DFT results

ordered Cs0.75Na0.25Te (010) surface (Immm), film thickness 12.9 Å; hybrid DFT (HSE06); ionization energy: 3.49 eV
BiNO4 (Aem2), sheet, 1L; r²SCAN+D3(BJ)-ATM; heat of formation: -0.72 eV/atom
ZrPt8 (I4/mmm); DFT-PBEsol; mean atomic volume: 15.4 Å3/atom
KCdBiCl6 (P312), neutral Cl interstitial (Cl_{i}), 27 atoms per supercell; r²SCAN+D3(BJ); total spin magnetic moment of the cell: 1 μB; highest spin moment of any atom: 0.487 μB
KInBr3 (P-3), substitutional Rb impurity at the K site (9-fold site), on 1 of 8 sublattice sites; DFT (LDA) (remark: doubtful: it includes the strain energy of another functional's geometry); substitution energy: -0.08 eV
ordered Si0.5Sn0.5 (11-20) surface (P6_3mc), 4.2 Å thick hydrogen-passivated film; DFT (r2SCAN); calculated lowest direct bandgap: 3.275 eV
AgP2BiSe6 (R-3), sheet, 2 layers; r²SCAN+D3(BJ); conduction band minimum below the vacuum level: 3.91 eV
CuSn2SeS3 (R-3m), neutral Sn-on-S antisite (SnS), 28 atoms per supercell; DFT-PBEsol; DOS within ~0.4 eV of EF: 0.290 states/eV per atom
RbGaPH (P3m1); DFT-PBEsol; harmonic mean of the directional hole effective masses: 0.587 m_0; shear modulus (VRH average): 25.57 GPa; E_VRH: 62.89 GPa; elastic stiffness c11: 98.19 GPa; elastic stiffness c12: 26.02 GPa
Lu2CCl2 (C2/m); DFT (LDA); calculated band-gap energy: 0.79 eV
InAl2N3 (Pmn21); DFT (r2SCAN); calculated band-gap energy: 1.75 eV
Pt4GaSn (P4/mmm), Cd substituting for Ga, 1 in 4; OFR2 (remark: doubtful: it includes the strain energy of another functional's geometry); substitution energy: 2.03 eV
SnSi6C7 (R3); GFN1-xTB (tight binding); elastic stiffness c13: 88.27 GPa; elastic stiffness c33: 414.1 GPa; elastic stiffness c44: 110.3 GPa; isotropic Poisson ratio (VRH): 0.237; estimated Vickers hardness (empirical correlation): 18.90 GPa
ScInTe2 (R3m), As substituting for Te (site 1 of 2), 1 in 14; DFT (r2SCAN); DOS within ~0.4 eV of EF: 0.130 states/eV per atom
tellurium dioxide (010) surface (Fdd2), film thickness 13.2 Å; HSEsol+SOC (remark: doubtful: it includes the strain energy of another functional's geometry); E_surf: 0.49 J/m2
Bi2InO4F (C2/m); r²SCAN+D4; calculated largest energy gap near the Fermi level: 2.733 eV; calculated energy of the lowest unoccupied state relative to the highest occupied state: 2.733 eV